1. antiferrodistortive strontium titanate, Os_Ti, charge +2, spin 1, about C1 symmetry, nucleus: O with 1 Os at 1.93 Å, 1 Ti at 2.06 Å and 2 Sr at 2.74 to 2.77 Å, 1.93 Å from the atom with the most spin: r²SCAN on HSE06 geometries (remark: some of the distortion may be the host's own; in a test radical the isotropic part was over 25% off the all-electron value) isotropic hyperfine parameter a for ¹⁷O -8.88 MHz, ¹⁷O dipolar hyperfine coupling T (A∥ = a_iso + 2T) 6.00 MHz
2. clean Cu2O(111) surface, surface O atom (bonded to 2 Cu, and to C of the adsorbate; 0.1 Å above the adsorbate-free surface's top heavy atom) beside intact adsorbed Mo(CO)6, coverage = 0.81/nm2: r²SCAN on r²SCAN+rVV10 geometries (remark: another termination may be more stable; the surface is metastable, as it has a lower form; partly dissociated, with a bond stretched by over 18%; includes a rearrangement of the slab; a bond of the surface opens) Bader atomic charge q(O) in the electronic ground state -1.18 e
3. non-crystalline Ga-Zn oxide of metal composition Ga:Zn = 5:1, Ga atom (bonded to 5 O; 3.57 Å from the defect) at interstitial H (charge -1; as H on metal; nearest metals Ga at 1.5 Å, Zn at 2.1 Å, Ga at 2.5 Å, Ga at 2.8 Å and Ga at 2.9 Å): r2SCAN meta-GGA (remark: not checked against measurements; a learned potential made the glass; usually not the lowest form at this charge; without the cell's charged background, about 0.2 eV higher per unit of positive charge; with the core hole its sign may differ) initial-state ΔBE(Ga 1s) vs. the Ga mean in the defect-free film -0.11 eV, defect-induced initial-state shift in the Ga 1s binding energy of the same atom 0.12 eV
4. gaseous ZrCl3(dmae)⁺, doublet, rearranged, cation of: trichloro(2-dimethylaminoethoxo)zirconium: ωB97X-D3(BJ) zero-point energy EZP 4.022 eV
5. Zr-for-Al substitution at the Σ5 (310)[001] symmetric tilt grain boundary in RhAl of CsCl type, Al-site substitution at the site of greatest compression, GB area per solute 0.84 nm²: r2SCAN meta-GGA (remark: not checked against measurements) E_seg relative to a substitutional site in bulk RhAl (negative if bound) -0.43 eV
6. an α-In2Se3-type monolayer of Ga2Se3, at +1% biaxial strain, in a form with both metals fourfold, on the polar form's lattice: r2SCAN meta-GGA (remark: not checked against measurements) total energy minus that of the polar structure -4.32 meV per 5-atom cell
7. rhodium (Rh) [Fm-3m, #225], free-standing [110] NW (diameter 1.67 nm), 43 atoms/cell: RPBE on rescaled r²SCAN geometries (remark: not checked against measurements) energy per atom relative to the bulk crystal at 0 K 0.427 eV atom⁻¹, excess energy normalized by the nominal surface area at 0 K 2.03 J/m²
8. individual Ta atom on the (110) surface of V: DFT (PBEsol) nearest V neighbor distance at the minimum-energy binding site 2.36 angstrom, Δz from the clean surface's topmost atom, at the most stable binding site 1.70 angstrom, Bader charge in the most favourable adsorption site -0.22 e, adatom spin moment magnitude (Hirshfeld) at the preferred adsorption site 0.00 Bohr magnetons
9. transition state for the oxidative addition reaction Pt(CH2CHCH2)2 + GeH4 → PtH(CH2CHCH2)2(GeH3) in the gas phase, on the singlet surface: ωB97X-D3(BJ) imaginary-mode wavenumber (magnitude) 69 cm-1, net charge of the first reactant fragment from Hirshfeld population analysis 0.02 e
10. gallium nitride (GaN), nearest-neighbor Fe_Ga–Li_Ga pair, charge -1, spin 3, about Cs symmetry, nucleus: Ga with 4 N at 1.90 to 1.98 Å, 3.15 Å from the atom with the most spin, mean of 2 alike: r²SCAN on HSE06 geometries (remark: a state with opposed spins is lower; not HSE06's ground state; the isotropic part lacks core polarization; in a test radical the isotropic part was over 25% off the all-electron value) A_iso(⁶⁹Ga) 13.3 MHz, dipolar hyperfine coupling T(⁶⁹Ga) (A∥ = A_iso + 2T) 1.32 MHz
11. amorphous La2Si2O7, reaction La-O + HCl → La-Cl + H-O of one molecule with one La-O bond, at one 2.43 Å bond picked for a low transition state, with the attacked La bonded to 9 O, and the leaving O to 1 Si and 2 La at angles of 103° and 110° to the bond, before the molecule comes: r²SCAN+rVV10 (remark: a learned potential made the glass) net atomic charge on the attacked La (Bader) 2.23 e, leaving O Bader charge -1.54 e
12. monoclinic zirconia, Tc_Zr, total spin moment of 1 μB in the -2 charge state and 2 μB in the -3 charge state: DD-r²SCAN (remark: the spin is unsure; a lower electronic state was found; one charge is never the lowest (negative U); one vibration describes it poorly; the host also self-traps holes; from an extrapolated curve; such barriers missed their lab check, and real ones can be far lower) Marcus barrier for valence-band hole capture by the -3 charge state 1.40 eV
13. hafnon (hafnium silicate), nearest-neighbor B_Si–P_Si pair, charge 0, Cs symmetry, local vibrational mode: the 5th highest of 6, in a phonon gap: r2SCAN meta-GGA (remark: its lab check passed, but had no case like this) harmonic vibrational frequency shift on substituting ¹⁰B for the defect's ¹¹B 26.2 cm-1, harmonic isotopic shift on replacing ¹⁶O with ¹⁸O at a site 1.51 Å from the defect's B -3.0 cm-1
14. SiIOC(CH3)(CHC(CH3)(O)) adsorbed on Ni/Si-terminated NiSi(010) (axes b < a < c): r²SCAN+rVV10//rev-vdW-DF2 (remark: the same calculation in rev-vdW-DF2 missed its lab check) formation energy with gas-phase CH4, H2O, SiH4, HI and H2 molecules as reference 1.12 eV
15. gas-phase reaction Ge(iPr-amd)2 → Ge(iPr-amd) + iPr-amd, iPr-amd: N,N'-diisopropylacetamidinato: a collision-limit estimate on ωB97M(2)//PBE0-D3(BJ) (remark: not checked against measurements) maximum possible log10 k∞ at 400 °C, k∞ in s⁻¹ -1.4
16. the gas-phase dissociation Co(CO)2(NO)(py) → Co(CO)2(NO) + pyridine, py: pyridine: r²SCAN-D4//ωB97X-D3(BJ) (remark: not checked against measurements) energy required to break the bond at T = 0 K 1.30 eV
17. initially bare Mo(110), then modified (added Cl: 4.8 per nm²), recoil ejection of Cl from the surface, kick along the outward normal to the Cl atom, which has 3 Cl-Mo bonds to the surface and lies 0.01 Å below the highest atom, 0.84 nm² cell at 0 K: r2SCAN meta-GGA pre-kick mean Cl-Mo bond length to the surface 2.56 angstrom, initial Bader charge of the Cl recoil atom -0.61 e, pre-recoil average Bader net charge of the molybdenum atoms bonded to it 0.14 e
18. a-In–Ga–Zn–O with cation ratio In:Ga:Zn = 2:1:3, O atom (bonded to 3 In and 1 Ga; 2.60 Å from the defect) at an O vacancy holding one H (charge -1; as H on metal; the missing O was bonded to 3 In; nearest metals In at 2.1 Å, In at 2.6 Å, In at 2.6 Å, Ga at 2.6 Å and Ga at 3.1 Å): HSE06 on r²SCAN geometries (remark: such values missed their lab check; a learned potential made the glass; the structure isn't a minimum in HSE06; it may ionize in a larger cell; metals trap two of the electrons, and in HSE06 such forms are almost never as stable as charge +1) C_Q(¹⁷O) 2.63 MHz
19. 3C-silicon carbide [F-43m, #216], V_Si-mediated Te_Si diffusion, path: the lowest for long-range travel, charge 0: HSE06 hybrid DFT (remark: depends on the cell's size; not checked against measurements) lowest principal component of the activation elastic dipole tensor, transition state minus the orientation average of the ground state (positive if the crystal expands) 4.3 eV, middle principal value of the elastic dipole difference between the transition state and the orientational average of the ground state, positive for expansion 19.0 eV, ΔP_max, largest principal elastic dipole of the transition state after subtracting the orientation-averaged ground-state dipole (positive for dilatation of the crystal) 30.4 eV
20. gas-phase protolysis Rh(acac)(cod) + (CH3)2NNH2 → Rh(CH3N(CH3)NH)(cod) + Hacac, Hacac: acetylacetone (enol), acac: acetylacetonate, cod: 1,5-cyclooctadiene: PBE0-D3(BJ)//ωB97X-D3(BJ) (remark: the same calculation in ωB97M-V missed its lab check on transition metals' reaction enthalpies) ΔH_rxn at 298 K 87.0 kJ/mol
21. alpha-Al2O3 [R-3c], C on O's site next to F on O's site, charge 0, spin 1/2, about C1 symmetry, nucleus: O with 4 Al at 1.88 to 1.98 Å, 2.66 Å from the atom with the most spin: DD-PBE0 on HSE06 geometries isotropic hyperfine parameter a for ¹⁷O -35.5 MHz, ¹⁷O dipolar hyperfine coupling T (A∥ = a_iso + 2T) -6.32 MHz, ¹⁷O quadrupole coupling constant 2.55 MHz, atomic spin population (Voronoi partitioning) 0.043 electrons
22. nickel disilicide (NiSi2) [Fm-3m, #225], Al on Si's site near Si on Ni's site: RPBE + defect scattering theory (remark: not checked against measurements; the real crystal may never be dilute in its defects) specific residual resistivity (dilute limit) 15.3 μΩ cm per at.%
23. Be/Si co-doped zinc-blende AlN (4.17% Be and 4.17% Si, as fractions of cation sites), fully relaxed, single Al44Be2Si2N48 SQS: r²SCAN+rVV10 volume/cation 20.48 Å^3
24. α-quartz silica, nearest-neighbor Ge_Si–Sn_Si pair, total spin moment of 1 μB in the -1 charge state and 0 μB in the -2 charge state: HISS (remark: the same atoms are lower as another defect; such barriers missed their lab check, and real ones can be far lower) Eb,n (classical, CC diagram, q = -1 before capture) 0.00 eV, Marcus barrier for electron capture in charge state -1 0.00 eV